hybrid DFT (HSE06) gives defect complex of an oxygen vacancy and an added nitrogen atom near the a-HfO2/a-Al2O3 heterointerface (0.1 angstroms inside the Al2O3 (amorphous) from interface 1) (remark: one site in one model; a metastable level; includes a wider rearrangement of the stack; this method missed its lab check) a (+3/+2) charge transition level above the VBM of amorphous HfO2 of 1.31 eV and a (0/-1) charge transition level above the VBM of amorphous HfO2 of 2.13 eV.
TASK predicts that an O vacancy with added 2 H near the interface of amorphous HfO2 on amorphous SiO2 (2.0 Å into the amorphous HfO2 from interface 1) (remark: one site in one model; one charge is only metastable; the passivant doesn't stay bonded at the defect; the defect moves or rebonds away from this site; an unsure charge correction; the same calculation in HSE06 missed its lab check) has a (+3/+2) charge transition level above the VBM of amorphous HfO2 of -0.53 eV.